Computed values

an isolated B⁰–K⁰ atom pair (lowest electronic state found, relative to the separate atoms) was studied in scalar-relativistic PBE0 (remark: not checked against measurements), where its V(r = 0.3 Å) equals 993.8 eV, its V(r = 0.35 Å) equals 690.3 eV, its V(r = 0.4 Å) equals 496.6 eV, its V(r = 0.45 Å) equals 370.0 eV, its V(r = 0.5 Å) equals 285.2 eV and its V(r = 0.6 Å) equals 180.6 eV.
Within scalar-relativistic PBE0, an isolated Sc⁰–Xe⁰ atom pair (lowest electronic state found, relative to the separate atoms) (remark: not checked against measurements) is found to have a V(r = 0.6 Å) of 1071.7 eV, a V(r = 0.7 Å) of 641.1 eV, a V(r = 0.8 Å) of 412.1 eV, a V(r = 0.9 Å) of 278.3 eV, a V(r = 1 Å) of 191.9 eV and a V(r = 1.1 Å) of 131.3 eV.
Within scalar-relativistic PBE0, an isolated Si⁰–Ba⁰ atom pair (lowest electronic state found, relative to the separate atoms) (remark: not checked against measurements) is found to have a V(r = 2 Å) of 1.529 eV, a V(r = 2.2 Å) of -0.236 eV and a V(r = 2.4 Å) of -1.080 eV.
an isolated B⁰–Te⁰ atom pair (lowest electronic state found, relative to the separate atoms) was studied in scalar-relativistic MP2 (remark: not checked against measurements), where its V(r = 0.15 Å) equals 8598.7 eV, its V(r = 0.2 Å) equals 5052.5 eV, its V(r = 0.25 Å) equals 3166.4 eV, its V(r = 0.3 Å) equals 2084.8 eV, its V(r = 0.35 Å) equals 1442.7 eV and its V(r = 0.4 Å) equals 1041.4 eV.